{"compound": "InGaZnO4 (amorphous, low density, 5.53 g/cm³)", "system": "O atom (neighbours Zn at 2.02 Å (which has 4 O), In at 2.15 Å (6 O), In at 2.24 Å (6 O), In at 2.31 Å (5 O); 3.21 Å from the defect) at an O vacancy (charge +1; the missing O was bonded to 2 In and 1 Zn; nearest metals In at 2.1 Å, In at 2.1 Å, Zn at 2.7 Å, Zn at 3.6 Å and Zn at 3.7 Å)", "method": "r2SCAN", "remark": "not checked against measurements; a learned potential made the glass; it may ionize in a larger cell; this form is never the stable one in HSE06", "¹⁷O isotropic hyperfine coupling constant [MHz]": -41.8, "smallest-magnitude principal value of the ¹⁷O hyperfine tensor [MHz]": -35.2, "intermediate-magnitude ¹⁷O A-tensor principal component [MHz]": -35.3, "principal ¹⁷O HFCC (largest in magnitude) [MHz]": -54.8}
{"compound": "amorphous indium-gallium oxide (1:5 In:Ga)", "system": "O atom (neighbours Ga at 1.82 Å (which has 4 O), Ga at 1.87 Å (4 O), Ga at 1.91 Å (3 O); 2.91 Å from the defect) at an O vacancy (charge +1; the missing O was bonded to 4 Ga; nearest metals Ga at 1.9 Å, Ga at 2.1 Å, Ga at 2.4 Å, Ga at 2.4 Å and Ga at 3.2 Å)", "method": "LAK on r²SCAN geometries", "remark": "not checked against measurements; a learned potential made the glass; this form is never the stable one in HSE06", "¹⁷O isotropic hyperfine coupling constant [MHz]": -82.0, "smallest-magnitude principal value of the ¹⁷O hyperfine tensor [MHz]": -73.0, "intermediate-magnitude ¹⁷O A-tensor principal component [MHz]": -73.0, "principal ¹⁷O HFCC (largest in magnitude) [MHz]": -100}